Formula	Space group	System	Theory	Remark	Result
V_N defect in the interface region of Si₂N₂O on Si(001)	-	1.7 Å from interface 2 in a-Si₂N₂O, coordinated by 3 Si	TASK	one site in one model; shallow levels aren't counted; a nearby site is lower; a lower state of another sort isn't counted	energetically favored charge state with E_F at the VBM of silicon 1 e; stable charge state with the Fermi level at the conduction band minimum of Si 0.00 e
V_O with two trapped H atoms in a-InGaZnO₄ quenched at 270 K/ps	-	n-type limit (E_F at the CBM), references ½O₂ and ½H₂	HSE06 (relaxed in HSE06)	a learned potential made the glass; not checked against measurements	formation energy spread (1σ) over sites at charge +2 0.53 eV; formation energy spread (1σ) over sites at charge 0 0.71 eV
freestanding HfO₂ membrane with (001) faces and 6 cation layers, derived from the tetragonal P42/nmc polymorph	-	hkl in the 3.6 × 3.6 × 5.2 Å cell setting, 2 HCl/25 Å² adsorbed on each face	r2SCAN+rVV10	the same calculation in HSE06 missed its lab check; sensitive to the arrangement of H; the k-mesh can miss a band edge	ionization energy (IE) from the bulk VBM to the mean vacuum level of the two faces 9.20 eV
solid Al(C7H13N2)(Me)2 (C7H13N2 has SMILES CN=C(C)C=C(C)[N-]C)	-	molecular crystal, space group Pmmn, 2 formula units per primitive cell	PBE0-D4//rev-vdW-DF2	the same calculation in rev-vdW-DF2 missed its lab check on differences between like compounds	magnitude of the static lattice energy (vibrations neglected) 92.6 kJ/mol; Δ_subH at 298 K 87.5 kJ/mol; change in D4 dispersion energy on sublimation (static, gas minus crystal) 91.1 kJ/mol
Si(100)-(2×1) saturated with coadsorbed NH₂ and H (one of each per dimer, NH₂ in a same-side arrangement along the row)	-	etch step (*Si)2(*SiH)Si(NH2) + H2O(g) + H2O(g) → (*Si)2(*SiH)Si(OH) + H2O(g) + NH3(g) (H2O replacing NH2, with a second H2O as the proton's relay), simulation box with 1.18 nm² in-plane area	transition-state theory on r2SCAN+rVV10	this method missed its lab check on barriers	decadic logarithm of the barrier-crossing rate constant in s⁻¹ from the adsorbed state at 25 °C -2.7; decadic logarithm of the barrier-crossing rate constant in s⁻¹ from the adsorbed state at 250 °C 2.8; decadic logarithm of the barrier-crossing rate constant in s⁻¹ from the adsorbed state at 600 °C 5.6
C dangling bond back-bonded to three Si atoms near the interface of SiO₂ on the polar (0001) and (000-1) faces of 4H-SiC	-	0.8 Å into the 4H-SiC from interface 2, the C face, (000-1), of 4H-SiC against SiO2, total charge +1, reaction: among the atoms of C-H + H in a bond of the channel, a step that breaks C-H and Si-H and forms C-H and C-Si	HSE06 hybrid DFT	one path at one site in one model; a more direct path may be much lower; the products have a lower arrangement; this method missed its lab check	reverse energy barrier 0.87 eV
interstitial H near the a-Hf₀.₅Zr₀.₅O₂/a-SiO₂ interface	-	4.5 Å from interface 1 in a-Hf₀.₅Zr₀.₅O₂, bonded to 1 O for q = +2 and to 1 Hf + 1 Zr for q = -2, E_F at the VBM of a-Hf₀.₅Zr₀.₅O₂, relative to H₂ molecules	r2SCAN meta-GGA	one site in one model; not checked against measurements	formation energy, charge state +2 -2.50 eV; formation energy, charge state +1 -2.82 eV; formation energy, charge state -2 7.80 eV
dried amorphous SiO2, with strained, exposed Si and 1.4 free OH per nm²	-	N atom (bonded to 3 C, and to Si of the surface) of intact adsorbed NMe3, coverage 0.69 per nm²	r2SCAN ΔSCF on r2SCAN+rVV10 geometries	not checked against measurements; one small patch, and a learned potential made the glass; the surface is metastable, as it has a lower form	core-level N 1s binding-energy shift (relative to N bonded to 3 C in gaseous NMe3) 2.56 eV; initial-state part of the N 1s shift (relative to N bonded to 3 C in gaseous NMe3) 3.69 eV; final-state (screening) part of the N 1s shift (relative to N bonded to 3 C in gaseous NMe3) -1.13 eV
2L MoSe₂ (3R, AbA/BcB)	-	stacking read from the bottom up, capitals denote anions, electrostatically doped in a symmetric double-gate geometry, carrier temperature 300 K, ions clamped	DFT-LDA	not checked against measurements	carrier density in layer 1 from the bottom normalized to the total of 3×10¹³ holes/cm² 0.47; carrier density in layer 2 from the bottom normalized to the total of 3×10¹³ holes/cm² 0.53; carrier density in layer 1 from the bottom normalized to the total of 1×10¹³ holes/cm² 0.47; carrier density in layer 2 from the bottom normalized to the total of 1×10¹³ holes/cm² 0.53; carrier density in layer 1 from the bottom normalized to the total of 0.3×10¹³ holes/cm² 0.47; carrier density in layer 2 from the bottom normalized to the total of 0.3×10¹³ holes/cm² 0.53
bare InP(110) surface	-	reaction Si (adatom) + In (top layer) → Si (top layer) + In (adatom) (an adatom's exchange into the top layer), slab model with a 1.47 nm² lateral cell	RPBE//r2SCAN+rVV10	not checked against measurements	energy of the products relative to the reactants -1.45 eV
one added water molecule (whole or as two hydroxyls) in amorphous Ga-Zn oxide (Ga:Zn = 5:1)	-	at a site beside a void where it rests at charge 0 as two hydroxyls, with O bonded to Ga at 1.93 Å, Ga at 2.10 Å, and O bonded to Ga at 1.90 Å, Ga at 1.97 Å, Fermi level at the conduction band minimum, against water vapour	HSE06 (relaxed in HSE06)	a learned potential made the glass; not checked against measurements, and a related check on crystals missed; without dispersion; one site in one model	formation energy of the defect in the 0 charge state 0.18 eV
aluminum nitride (AlN)	-	Li_Al-V_N pair, most favourable atomic arrangement for each defect charge	DD-r2SCAN	not checked against measurements	lowest principal value of the defect elastic dipole, q = -1, Fermi energy at the valence-band maximum (expansion positive) -6.7 eV; middle of the three eigenvalues of the elastic dipole P, charge state q = -1, Fermi level pinned at the VBM, P > 0 for expansion 4.2 eV; largest eigenvalue of the defect force-dipole tensor at charge -1, with the Fermi level at the valence band edge (positive when the defect expands the lattice) 7.1 eV
amorphous oxide with a metal composition of In:Ga:Zn = 4:2:3	-	O atom (bonded to 1 Ga and 2 Zn; to 1 Ga and 3 Zn without the defect; 3.10 Å from the defect) at an O vacancy holding one H (charge +1; as H on metal; the missing O was bonded to 1 In, 1 Ga and 1 Zn; nearest metals Ga at 2.0 Å, Zn at 2.0 Å, In at 2.2 Å, In at 3.2 Å and In at 3.3 Å)	r2SCAN meta-GGA	such values missed their lab check; a learned potential made the glass; includes a lasting rearrangement of the glass	¹⁷O NMR quadrupolar coupling parameter C_Q 4.57 MHz; asymmetry parameter η of the electric field gradient tensor 0.63
aqueous [Ce(SO4)(H2O)7]⁺	-	dodecahedral, doublet, ligand bound by 1 sulfuryl O; ligand, in any protonation state: sulfate	B3LYP-D4/C-PCM with no outer waters	-	bond length from Ce to the ligand's sulfuryl O 2.397 Å; shortest Ce–O(water) distance 2.569 Å; largest Ce–O_w bond distance 2.635 Å
bond breaking in a free LaS molecule to give neutral La and S atoms	-	-	B2GP-PLYP-D3(BJ)//ωB97X-D3(BJ)	not checked against measurements; includes a large, rough spin-orbit shift; spin-contaminated; an atom's spin-orbit lowering may be too small	energy required to break the bond at T = 0 K 5.89 eV
gas-phase dissociation dmp⁺ (rearranged) → (CH3)2NCH2CHCH2⁺ + H	-	parent molecule: 3-dimethylaminopropyl radical	ωB97M-V//ωB97X-D3(BJ)	not checked against measurements	0 K dissociation energy 4.13 eV
amorphous SiO2 with one OH group to six Si (modelled as Si36O75H6)	-	reaction Si-O + HCl → Si-Cl + H-O of one molecule with one Si-O bond, at one 1.59 Å bond picked as typical, with the attacked Si bonded to 4 O, and the leaving O to 2 Si at an angle of 172° to the bond	r2SCAN+rVV10	the glass is a bond-switching model	calculated supercell bandgap at the Γ point prior to insertion of the molecule 6.21 eV; calculated cell bandgap at the Γ point with the molecule adjacent, prior to reaction 5.73 eV
clean Ru(0001)	-	reaction [C4H10O3P]H* + Hf(MeCp)2Me(OMe) → [C4H10O3P]Hf(MeCp)2(OMe)* + CH4 (Hf(MeCp)2Me(OMe) = methoxo(methyl)bis(methylcyclopentadienyl)hafnium) at a full inhibitor layer of butylphosphonic acid (bound by BuPO3H2 → PC4H10O3* + ½ H2; 5.7 per nm²), less one molecule per cell,, A = 1.57 nm², P = 10 Pa	transition-state theory on r2SCAN+rVV10	not checked against measurements; from a constrained structure, not a true saddle; the final products' energy is unknown; the reference layer relaxed to a lower form; with estimated vibrations	log10 of the site-normalized net reaction rate in s⁻¹ at 150 °C, with competing channels neglected -41.7; log10 of the site-normalized net reaction rate in s⁻¹ at 250 °C, with competing channels neglected -34.6; log10 of the site-normalized net reaction rate in s⁻¹ at 350 °C, with competing channels neglected -29.7
ScOs₂	P6₃/mmc	(101̄0) single crystal, in-plane transport perpendicular to [1̄21̄0], fully diffuse surface scattering (p = 0)	r2SCAN + a Boltzmann size-effect model	not checked against measurements; its bulk resistivity comes from a calculation that missed its lab check; the mean free path is too short for Boltzmann transport to be reliable	electrical resistivity at T = 295 K for a square cross-section interconnect line with 5 nm width 42.3 μΩ·cm; electrical resistivity at T = 295 K for a square cross-section interconnect line with 10 nm width 39.3 μΩ·cm; electrical resistivity at T = 295 K for a square cross-section interconnect line with 20 nm width 37.9 μΩ·cm
electron-induced breakup of a free As(OH) molecule into atomic arsenic, the OH⁺ cation and 2 outgoing electrons	-	-	B2GP-PLYP-D3(BJ)//ωB97X-D3(BJ)	not checked against measurements	thermodynamic energy threshold E_thr at 0 K 16.13 eV
5-layer stack of WS2 in AbA CaC BcB CaC AcA stacking	-	sites labeled bottom to top, uppercase for anions and lowercase for cations	HSE06-D3(BJ) on r2SCAN+rVV10 geometries	not checked against measurements	electrostatic potential jump from the vacuum below to the vacuum above 48.5 mV; OOP 2D polarization (positive when pointing up) 0.429 pC/m
single layer of SnS-type SnSe	-	ε_biaxial = -2%, nonpolar geometry using the polar state's lattice vectors	DFT (PBEsol)	not checked against measurements; it has no polar well	total energy minus that of the polar form 0.00 meV per 4-atom cell
(2×1) phase of Cl-covered Si(001)	-	reaction Sn (second layer) + Si (top layer) → Sn (top layer) + Si (second layer) (direct exchange between the top two layers; the two bonded atoms swap places directly, with no adatom or vacancy to help), slab model with a 2.36 nm² lateral cell	transition-state theory on r2SCAN+rVV10	not checked against measurements	log10[k(400 °C)/s⁻¹] -8.4; log10[k(600 °C)/s⁻¹] -3.4; log10[k(800 °C)/s⁻¹] -0.3; log10[k(1000 °C)/s⁻¹] 1.9
clean Cu(111)	-	HfCl4 adsorbed on a full inhibitor layer of butyl(dimethylamino)dimethylsilane (bound by SiMe2(nBu)(NMe2) → SiC8H20N* + ½ H2; 1.3 per nm²), less one molecule per cell,, 1.48 nm² of surface per supercell	optB88-vdW//r2SCAN+rVV10	not checked against measurements	E_ads of the molecule (negative = bound) -1.18 eV
decomposition of surface-bound MoO₃ to surface-bound MoO₂ and oxygen adatom on Mo(321)	-	-	RPBE//rev-vdW-DF2	this method puts whole depositions too far uphill	ΔE_r (each adsorbed species calculated separately) -0.69 eV
the reaction RuO3(OH)* + H* → RuO3* + H2O* on Al-terminated RuAl(100)	-	-	r2SCAN+rVV10//rev-vdW-DF2	the same calculation in rev-vdW-DF2 missed its lab check; a much lower path may exist; probably too high; only an estimate, as no saddle converged	activation energy E_a (reference: reactants adsorbed separately) 2.41 eV
Ti₂CN	I4₁/amd	Hᵢ center, ground-state configuration, H adjacent to 1 C	r2SCAN meta-GGA	-	smallest ħω of the three localized H modes in a rigid host lattice 152 meV; second-lowest of the three local vibrational mode energies of H (host atoms fixed) 174 meV; energy of the highest of the three local vibrational modes of H in a frozen host lattice 291 meV
adsorbed AlI on Al/Ir-terminated IrAl(110)	-	-	detailed balance with unit sticking on r2SCAN+rVV10//rev-vdW-DF2	the same calculation in rev-vdW-DF2 missed its lab check on binding energies	log10 of the rate constant for desorption in s⁻¹ at 200 °C -25.3; log10 of the rate constant for desorption in s⁻¹ at 300 °C -18.1; log10 of the rate constant for desorption in s⁻¹ at 400 °C -13.0
a shorted capacitor of polar (Pca21) Hf0.5Zr0.5O2 (001) between Ti-ended TiN(111) electrodes	-	8 cation planes thick, ordered alloy, rock-salt TiN strained to fit the film, abrupt single-domain model, polarization counted from cubic fluorite, with 1/2 F added for each outermost cation at its top interface, polarized toward the top interface, planes counted from the interface that the polarization points away from	r2SCAN+rVV10	not checked against measurements	LDOS at E_F (cation plane 1) 0.22 per eV per cation; LDOS at E_F (cation plane 2) 0.012 per eV per cation; LDOS at E_F (cation plane 3) 0.0016 per eV per cation; LDOS at E_F (cation plane 4) 0.00017 per eV per cation; LDOS at E_F (cation plane 5) 0.00028 per eV per cation; LDOS at E_F (cation plane 6) 0.0034 per eV per cation
beta-silicon nitride	P6₃/m	Siᵢ center, overall spin moment 0 μB when the defect charge is 0, 1 μB when it is -1	DD-r2SCAN	the spin is unsure	mass-weighted displacement ΔQ between charge states 0 and -1 4.00 amu^½ Å; maximum ionic displacement between the 0 and -1 charge states 0.65 Å
the reaction 3 MoO2Cl2(g) + SiCl4(g) + 11 H2(g) → Mo3Si(s) + 10 HCl(g) + 6 H2O(g)	-	-	r2SCAN+rVV10//rev-vdW-DF2	this method missed its lab check, putting depositions too far uphill	electronic reaction energy ΔE_r 2.73 eV; Gibbs free energy of reaction at 200 °C and 1 bar partial pressure of each gas 2.61 eV; Gibbs free energy of reaction at 300 °C and 1 bar partial pressure of each gas 2.35 eV; Gibbs free energy of reaction at 400 °C and 1 bar partial pressure of each gas 2.12 eV
SiH₃N(CH₃)₂(a) → SiH₂N(CH₃)₂(a) + H(a) on CoSi(100)-Co/Si	-	-	rev-vdW-DF2	not checked against measurements	ΔE_r (each adsorbed species calculated separately) -0.26 eV